Within DFT (r2SCAN), a neutral O vacancy in Cd4Sn4O11 (P1) is found to have a change of the net moment by a vacancy of 0.00 μB. Within DFT (PBEsol), a neutral Mo vacancy in Mo5Ge3 (I4/mcm) is found to have a change of the net moment by a vacancy of 0.00 μB. A neutral In vacancy in In3AlP4 (P-43m) was studied in DFT (r2SCAN), where its change of the net moment by a vacancy equals 3 μB. The neutral O vacancy in CrScTeO6 (P321) was studied in r²SCAN+U, where its change of the net moment by a vacancy equals 0.00 μB.